Boltzmann equation in r2SCAN run on monoclinic Fr2PoO3 (space group P21/c, no. 14), temperature: 300 finished: mean phonon thermal conductivity at 300 K calculated with the r2SCAN functional = 0.57 W/m-K, lattice thermal conductivity along the least conductive direction at 300 K (BTE, r2SCAN) = 0.42 W/m-K, anisotropy factor κ_lat(max)/κ_lat(min) at T = 300 K from the BTE with the r2SCAN meta-GGA = 1.53, mean fractional phonon linewidth at T = 300 K from r²SCAN Boltzmann transport calculations = 6.2 %, r2SCAN BTE coherent share of κ_lat at 300 K = 31 %
Boltzmann equation in r2SCAN run on orthorhombic Zn3WN4 (space group Pmn21, no. 31), temperature: 300 finished: mean phonon thermal conductivity at 300 K calculated with the r2SCAN functional = 37.7 W/m-K, lattice thermal conductivity along the least conductive direction at 300 K (BTE, r2SCAN) = 32.81 W/m-K, anisotropy factor κ_lat(max)/κ_lat(min) at T = 300 K from the BTE with the r2SCAN meta-GGA = 1.23, mean fractional phonon linewidth at T = 300 K from r²SCAN Boltzmann transport calculations = 0.6 %, r2SCAN BTE coherent share of κ_lat at 300 K = 0.0 %